orthorhombic ScSn2BiO6 (Imm2, no. 44), -1.5% biaxial strain in the (001) plane; GGA-PBE; m_e* 0.64 m_0
orthorhombic Pb2BiNbO6 (Amm2, no. 38), -3% biaxial strain in the (010) plane, other dimensions held; mBJ; m_e* 0.91 m_0
tetragonal HfGeSi4N8 (I-4, no. 82), +0.5% uniaxial strain along [001]; GFN1-xTB (tight binding); m_e* 1.18 m_0
Cs2AgSbCl6 double perovskite (Fm-3m), -1% biaxial strain in the (110) plane; GGA-PBEsol (remark: doubtful); m_e* 0.35 m_0
orthorhombic MgSnO2 (Imma, no. 74), -3.6% uniaxial strain along [010], other dimensions held; LAK; m_e* 0.98 m_0
hexagonal ordered W0.5Mo0.5Te2 (P-6m2, no. 187); DFT-LDA; m_e* 0.46 m_0
Sc2BiSbSe4Te2, two-dimensional crystal, -2% biaxial strain in its plane; WC; m_e* 0.87 m_0
orthorhombic BN (Fmm2, no. 42), -3% uniaxial strain along [010], other dimensions held; r2SCAN+rVV10; m_e* 0.44 m_0
monoclinic ordered WS0.75Se1.25 (Cm, no. 8), -1.5% biaxial strain in the (100) plane; GFN1-xTB (tight binding) (remark: doubtful); m_e* 0.53 m_0
monoclinic ordered PbSe0.5Te0.5 (Pm, no. 6), +3% biaxial strain in the (010) plane; MS2; m_e* 0.23 m_0
scheelite-type NaLaW2O8 (I-4, no. 82), +3% uniaxial strain along [001], other dimensions held; GGA-PBE; m_e* 1.78 m_0
trigonal Sn3S4Se2 (P-3m1, no. 164), -0.75% biaxial strain in the (0001) plane; DFT-LDA; m_e* 0.32 m_0
orthorhombic ordered Sn0.25Si0.75O2 (Cmmm, no. 65), +3.38% shear strain between [010] and [001]; r2SCAN meta-GGA; m_e* 0.37 m_0
rhombohedral PbSc2B2Se7 (R32, no. 155); r2SCAN meta-GGA; m_e* 2.26 m_0
cubic Cs2AgBiF6 (Fm-3m, no. 225); r2SCAN meta-GGA; m_e* 0.74 m_0
LiBiCl4 (C2/m); PBE+D3(BJ); m_e* 0.78 m_0
SrAl2B2S7 (R32); r2SCAN meta-GGA; m_e* 0.98 m_0
Bi2ScSbSe2Te4, two-dimensional crystal; GGA-PBE (remark: doubtful); m_e* 0.31 m_0
monoclinic ordered In0.75Al0.25N (Pm, no. 6), +1.5% biaxial strain in the (001) plane; LAK; m_e* 0.13 m_0
YScAl2N4 (C2/m); DFT-LDA (remark: doubtful); m_e* 0.32 m_0
SnGeS2 (P4mm); GGA-PBE; m_e* 0.37 m_0
orthorhombic Ge2N2O (Cmc2_1, no. 36); PBE+D3; m_e* 0.32 m_0
tetragonal Sr3HfSnO7 (I4mm, no. 107); r2SCAN meta-GGA; m_e* 0.46 m_0
monoclinic ZrSi2N4 (P2_1/m, no. 11); GFN1-xTB (tight binding) (remark: doubtful); m_e* 5.22 m_0
Cu2InAlO4 (P-3m1); GGA-PBE; m_e* 0.53 m_0
tetragonal LiZnPO4 (I-4, no. 82), -1% uniaxial strain along [001]; GGA-PBE; m_e* 0.54 m_0
ZnSnPbCl6 (P312), on the lattice of CdSnPbCl6; GGA-PBEsol; m_e* 0.33 m_0
trigonal ordered Ga0.625Al0.375Se0.75S0.25 (P3m1, no. 156), +2% biaxial strain in the (0001) plane, other dimensions held; DFT-LDA; m_e* 0.14 m_0
LiCuS (P63/mmc), +3% biaxial strain in the (0001) plane; GGA-PBEsol; m_e* 0.12 m_0
orthorhombic Ge2CO6 (C222, no. 21); PW91; m_e* 0.48 m_0
tetragonal ordered Ba0.5Sr0.5HfO3 (P4/mmm, no. 123), +1.6% biaxial strain in the (110) plane; GGA-PBEsol; m_e* 0.46 m_0
rhombohedral TiSiC2 (R3m, no. 160); rSCAN; m_e* 0.72 m_0